polar orthorhombic (Pca21) ZrO2 with Y on 3.12% of the cation sites and Nb on 3.12% of the cation sites (stress-free, one quasi-random Zr30YNbO64 cell, single domain, axis 1 the long one and 3 along the polarization as counted from fluorite) was studied in HSE06 (remark: not checked against measurements), where its piezoelectric coefficient d33 equals -1.7 pm/V, its piezoelectric coefficient d31 equals -5.3 pm/V, its piezoelectric coefficient d32 equals -2.5 pm/V, its piezoelectric coefficient d15 equals -4.4 pm/V, its piezoelectric coefficient d24 equals 7.7 pm/V and its d33,f of a substrate-clamped film along the c axis equals -3.77 pm/V.
wurtzite AlN with 16.7% B on the cation sublattice, the B atoms filling neighboring basal planes in turn (unstrained single-domain Al40B8N48 supercell) was studied in HSE06 (remark: the same calculation in r2SCAN+rVV10 missed its lab check), where its piezoelectric coefficient d33 equals 5.3 pm/V, its piezoelectric coefficient d31 equals -2.1 pm/V, its piezoelectric coefficient d15 equals -2.9 pm/V and its d33,f of a substrate-clamped film along the c axis equals 4.13 pm/V.
polar Pca2₁ ZrO2 containing Y on 6.25% of cation sites together with compensating O-site vacancies on 1.56% of O sites (no applied stress, random alloy modelled by one Zr30Y2O63 SQS, single-domain, axis convention: 1 the longest axis, 3 parallel to P on the fluorite-referenced branch) was studied in PBEsol (remark: not checked against measurements), where its piezoelectric coefficient d33 equals -2.4 pm/V, its piezoelectric coefficient d31 equals -1.1 pm/V, its piezoelectric coefficient d32 equals -3.3 pm/V, its piezoelectric coefficient d15 equals -2.5 pm/V, its piezoelectric coefficient d24 equals 9.9 pm/V and its d33,f of a substrate-clamped film along the c axis equals -3.90 pm/V.
Within LDA, Li and Ta co-doped wurtzite AlN (8.33% and 8.33% of cation sites, respectively) (fully relaxed, single Al40Li4Ta4N48 SQS, single domain) (remark: the same calculation in r2SCAN+rVV10 missed its lab check) is found to have a piezoelectric coefficient d33 of 18.0 pm/V, a piezoelectric coefficient d31 of -6.0 pm/V, a piezoelectric coefficient d15 of -2.9 pm/V and a d33,f of a substrate-clamped film along the c axis of 11.66 pm/V.
Mg and Ta co-doped wurtzite GaN (4.17% and 2.08% of cation sites, respectively) (fully relaxed, single Ga45Mg2TaN48 SQS, single domain) was studied in r2SCAN+rVV10 (remark: this method missed its lab check), where its piezoelectric coefficient d33 equals 3.1 pm/V, its piezoelectric coefficient d31 equals -1.5 pm/V, its piezoelectric coefficient d15 equals -3.3 pm/V and its d33,f of a substrate-clamped film along the c axis equals 2.28 pm/V.
Within HSE06, Mg and Ge co-doped wurtzite AlN (16.7% and 16.7% of cation sites, respectively) (fully relaxed, single Al32Mg8Ge8N48 SQS, single domain) (remark: the same calculation in r2SCAN+rVV10 missed its lab check) is found to have a piezoelectric coefficient d33 of 5.2 pm/V, a piezoelectric coefficient d31 of -2.2 pm/V, a piezoelectric coefficient d15 of -3.0 pm/V and a d33,f of a substrate-clamped film along the c axis of 3.92 pm/V.
Within LDA, wurtzite Al0.75Sc0.25N with Zn on 2.08% of the cation sites and Hf on 2.08% of the cation sites (stress-free, one quasi-random Al34Sc12HfZnN48 cell, single domain) (remark: the same calculation in r2SCAN+rVV10 missed its lab check) is found to have a piezoelectric coefficient d33 of 19.7 pm/V, a piezoelectric coefficient d31 of -7.3 pm/V, a piezoelectric coefficient d15 of -3.1 pm/V and a d33,f of a substrate-clamped film along the c axis of 10.90 pm/V.
Within LDA, wurtzite GaN doped with Zr (6.25% of cation sites), charge-compensated by cation vacancies (2.08% of cation sites) (fully relaxed, single Ga44Zr3N48 SQS, single domain) (remark: the same calculation in r2SCAN+rVV10 missed its lab check) is found to have a piezoelectric coefficient d33 of 3.8 pm/V, a piezoelectric coefficient d31 of -1.8 pm/V, a piezoelectric coefficient d15 of -3.9 pm/V and a d33,f of a substrate-clamped film along the c axis of 2.77 pm/V.
polar orthorhombic (Pca21) ZrO2 with La on 12.5% of the cation sites, Ce on 6.25% of the cation sites and compensating vacancies on 3.12% of the O sites (stress-free, one quasi-random Zr26La4Ce2O62 cell, single domain, axis 1 the long one and 3 along the polarization as counted from fluorite) was studied in HSE06 (remark: not checked against measurements; the polar phase is strongly distorted), where its piezoelectric coefficient d33 equals -1.0 pm/V, its piezoelectric coefficient d31 equals -2.0 pm/V, its piezoelectric coefficient d32 equals -1.5 pm/V, its piezoelectric coefficient d15 equals 2.1 pm/V, its piezoelectric coefficient d24 equals 6.9 pm/V and its d33,f of a substrate-clamped film along the c axis equals -2.09 pm/V.
Within HSE06, polar Pca2₁ Hf0.5Zr0.5O2 containing Dy on 6.25% of cation sites together with compensating O-site vacancies on 1.56% of O sites (no applied stress, random alloy modelled by one Hf15Zr15Dy2O63 SQS, single-domain, axis convention: 1 the longest axis, 3 parallel to P on the fluorite-referenced branch) (remark: not checked against measurements) is found to have a piezoelectric coefficient d33 of -1.6 pm/V, a piezoelectric coefficient d31 of -3.3 pm/V, a piezoelectric coefficient d32 of -2.2 pm/V, a piezoelectric coefficient d15 of -3.5 pm/V, a piezoelectric coefficient d24 of 6.4 pm/V and a d33,f of a substrate-clamped film along the c axis of -3.15 pm/V.
Zn and V co-doped wurtzite AlN (33.3% and 16.7% of cation sites, respectively) (fully relaxed, single Al24Zn16V8N48 SQS, single domain) was studied in HSE06 (remark: the same calculation in r2SCAN+rVV10 missed its lab check), where its piezoelectric coefficient d33 equals 6.8 pm/V, its piezoelectric coefficient d31 equals -2.5 pm/V, its piezoelectric coefficient d15 equals -1.1 pm/V and its d33,f of a substrate-clamped film along the c axis equals 4.81 pm/V.
Pca2₁ Hf0.5Zr0.5O2 with 12.5% Ti on the cation sites (no applied stress, random alloy modelled by one Hf14Zr14Ti4O64 SQS, single-domain, axis convention: 1 the longest axis, 3 parallel to P on the fluorite-referenced branch) was studied in r2SCAN+rVV10 (remark: not checked against measurements; uncertain, as one strain is very soft; functionals disagree widely), where its piezoelectric coefficient d33 equals -3.5 pm/V.